HSE06 predicts that the (110) surface of Ta3MoSi2 (Fmm2) (8.7 Å film) (remark: doubtful: it includes the strain energy of another functional's geometry) has a γ_surf of 2.62 J/m^2. r2SCAN predicts that a tetragonal TiVW(100) slab (P4/nmm) (7.7-Å-thick slab) has a γ_surf of 2.59 J/m^2. r2SCAN+SOC gives a hexagonal La₂CuZnSi₂(112̄0) slab (P6̄m2) (8.3-Å-thick slab) (remark: doubtful: it includes the strain energy of another functional's geometry) a γ_surf of 1.34 J/m^2. SevenNet-l3i5 (machine-learned potential) gives the (100) surface of NbRh8 (I4/mmm) (8.1 Å film) a γ_surf of 1.99 J/m^2. HISS+SOC predicts that a monoclinic Pb₄SnSe₅(100) slab (C2/m) (12.4-Å-thick slab) (remark: doubtful: it includes the strain energy of another functional's geometry) has a γ_surf of 0.27 J/m^2. r2SCAN predicts that a trigonal Nb₂Ru(101̄0) slab (P3̄m1) (11.7-Å-thick slab) has a γ_surf of 2.74 J/m^2. MS0 gives a tetragonal Ti₃WRu₂(110) slab (P4/mmm) (4.3-Å-thick slab) (remark: doubtful: it includes the strain energy of another functional's geometry) a γ_surf of 2.67 J/m^2. PBEsol gives the (110) surface of Rh4PtGa5 (P4/mmm) (8.3 Å film) a γ_surf of 1.49 J/m^2.